First-principles data

crystal	space group	case	functional	remark	highest-frequency Γ mode without LO–TO splitting [cm^-1]
intermetallic Zr5Cd	Cmmm	-	r2SCAN meta-GGA	without LO-TO splitting	189
gold nitride Au3N	Pm-3m	-	HISS	without LO-TO splitting	495
Ge3SeTe2	P3m1	+2.4% biaxial strain in the (0001) plane, other dimensions held	DFT-LDA	without LO-TO splitting	180
potassium cobalt oxide KCoO2	P4/nmm	+2% biaxial strain in the (001) plane	HSE06 hybrid DFT	not the ground state; doubtful: two programs disagree under PBEsol; without LO-TO splitting	813
beryllium cadmium telluride Be4CdTe5	I-4m2	+1.6% uniaxial strain along [001], other dimensions held	PET-OMat-S (machine-learned potential)	without LO-TO splitting	498
calcium arsenide CaAs2	P2_1/m	-	r2SCAN meta-GGA	doubtful: differences from other cells or methods may come from unequal k-meshes, smearings or other settings; without LO-TO splitting	256
zircon-type CaCrO4	-	at 2.5 GPa	DFT (PBEsol)	without LO-TO splitting	956
ordered GeS0.4Te0.6	Cm	-	r2SCAN meta-GGA	without LO-TO splitting	270
Na4H3F	I4/mmm	-	HSE06 hybrid DFT	without LO-TO splitting	846
Mo2SeTe3	Pm	+3% uniaxial strain along [100]	rVV10	without LO-TO splitting	290
Sc3FeO	Pm-3m	-1.5% biaxial strain in the (111) plane	PET-OMat-S (machine-learned potential)	without LO-TO splitting	457
Ge3InGaTe6	R3m	on the lattice of Ge3BiGaTe6	r2SCAN+rVV10	without LO-TO splitting	196